crystal & system & method & remark & C_Q(⁷¹Ga) [MHz] \\
\hline
amorphous InGaZnO4 of low density (5.24 g/cm³) & Ga atom (bonded to 5 O at 1.88 to 1.97 Å), defect-free, quenched sample 8 & r2SCAN with semicore states & such values missed their lab check; a learned potential made the glass & 10.5 \\